r2SCAN+rVV10 with HSE06 band edges predicts that an As-for-Se substitution (As_Se) in rock-salt lead selenide (Fm-3m) (at the defect's most favorable μ limit) has a formation energy in the 0 charge state with the Fermi level at the valence band maximum of 0.52 eV and a formation energy in the -1 charge state with the Fermi level at the valence band maximum of 0.52 eV.

r2SCAN with HSE06 band edges predicts that a N-for-S substitution (N_S) in HgZn2S3 (Fdd2) (16b site (0.0, 0.26, 0.13), under growth conditions most favorable to the defect) has a formation energy in the +3 charge state with the Fermi level at the valence band maximum of 3.49 eV, a formation energy in the +2 charge state with the Fermi level at the valence band maximum of 3.45 eV and a formation energy in the -1 charge state with the Fermi level at the valence band maximum of 4.56 eV.

r2SCAN+rVV10 with HSE06 band edges gives an In-site vacancy (V_In) in In2Te2Se (Cc) (Wyck. 4a, frac. coords. 0 0.09 0, most defect-favoring growth limit) a formation energy in the +1 charge state with the Fermi level at the valence band maximum of 1.37 eV, a formation energy in the 0 charge state with the Fermi level at the valence band maximum of 1.98 eV, a formation energy in the -1 charge state with the Fermi level at the valence band maximum of 2.30 eV, a formation energy in the -2 charge state with the Fermi level at the valence band maximum of 3.85 eV and a formation energy in the -3 charge state with the Fermi level at the valence band maximum of 5.06 eV.

r2SCAN with HSE06 band edges predicts that a Li-for-Mg substitution (Li_Mg) in Mg6SeS5 (C2/m) (Wyckoff 4i, x = 0.26, y = 0, z = 0.75, growth conditions giving the defect its lowest formation energy) (remark: further charges may be stable) has a formation energy in the +1 charge state with the Fermi level at the valence band maximum of 1.44 eV, a formation energy in the 0 charge state with the Fermi level at the valence band maximum of 1.06 eV and a formation energy in the -1 charge state with the Fermi level at the valence band maximum of 1.57 eV.

r2SCAN with HSE06 band edges predicts that an In-on-Au antisite defect (In_Au) in AuInS (P21/c) (at the defect's most favorable μ limit) has a formation energy in the +2 charge state with the Fermi level at the valence band maximum of -0.30 eV, a formation energy in the +1 charge state with the Fermi level at the valence band maximum of 0.62 eV, a formation energy in the 0 charge state with the Fermi level at the valence band maximum of 1.61 eV, a formation energy in the -1 charge state with the Fermi level at the valence band maximum of 3.15 eV and a formation energy in the -2 charge state with the Fermi level at the valence band maximum of 4.81 eV.

r2SCAN with HSE06 band edges predicts that O on P's site in Ga7AlP8 (F-43m) (site 16e at 0.38 0.38 0.38, in the growth that favours it most) has a formation energy in the +1 charge state with the Fermi level at the valence band maximum of 2.28 eV, a formation energy in the 0 charge state with the Fermi level at the valence band maximum of 3.45 eV and a formation energy in the -1 charge state with the Fermi level at the valence band maximum of 4.95 eV.

r2SCAN with HSE06 band edges predicts that C on Si's site in 3C-SiC (F-43m) (in the growth that favours it most) has a formation energy in the 0 charge state with the Fermi level at the valence band maximum of 3.31 eV.

r2SCAN+rVV10 with HSE06 band edges gives Eu on Cd's site in stannite Cu2CdSiTe4 (I-42m) (in the growth that favours it most) a formation energy in the +1 charge state with the Fermi level at the valence band maximum of 1.37 eV, a formation energy in the 0 charge state with the Fermi level at the valence band maximum of 1.26 eV and a formation energy in the -1 charge state with the Fermi level at the valence band maximum of 2.90 eV.